DFT (PBEsol) predicts that Ga4SbP3As2 (#8) (biaxially strained by +1% in the (001) plane) has a length of lattice vector a of 12.87 Å, a cell parameter along the b axis of 3.988 Å, a cell length c of 10.31 Å, a mass density of 4.656 g/cc, an average distance from each atom to its closest neighbor of 2.415 Å and a shortest Ga–neighbor distance in the first coordination shell of 2.357 Å.

DFT-LDA gives MoNi (#123) (biaxially strained by -0.8% in the (001) plane) a V/N of 12.4 Å³ per atom.

rev-vdW-DF2 gives β-tin(II) selenide (#63) (biaxially strained by +1% in the (010) plane) an E_strain of 1.942 meV/atom and an average in-plane stress (tensile positive) of 1.169 GPa.

DFT-LDA gives Sr3MgFe2O6 (P4/mmm) a total magnetic moment per atom of 0.45 μ_B/atom.

DFT (PBE) gives Li2Fe3TeO8 (#186) (pressure: 1.5 GPa) a length of lattice vector a of 5.921 Å, a cell length c of 9.859 Å, a mass density of 4.848 g/cc, an average distance from each atom to its closest neighbor of 1.954 Å, a shortest O–neighbor distance in the first coordination shell of 1.832 Å and a longest center-to-vertex distance in the O coordination polyhedron of 2.109 Å.

DFT-LDA gives wurtzite magnesium monoxide (#186) (+5.4% [1-100]/[0001] shear strain) an average electron effective mass of 0.34 m₀.

rev-vdW-DF2 predicts that Sn7CdO8 (#8) has a V/N of 17.4 Å³ per atom.

HSEsol predicts that a 2D slab of MnPS3 (manganese thiophosphate) (in-plane ε_xx = ε_yy = +1.5%) has a total magnetic moment per atom of 1.00 μ_B/atom.